Calculated properties

[RPBE on rescaled r2SCAN geometries] Cu [Fm-3m], interstitial B paired with interstitial C, supercell, N_sites = 108 (remark: not checked against measurements; the lone B has another site of nearly the same energy; only an order of magnitude, with no vibrational entropy): log10 of the equilibrium pairing constant (the pairs' concentration over the product of the lone atoms', all per host atom, in dilute solution at 100 °C) = 5.5, log10 of the equilibrium pairing constant (the pairs' concentration over the product of the lone atoms', all per host atom, in dilute solution at 400 °C) = 3.6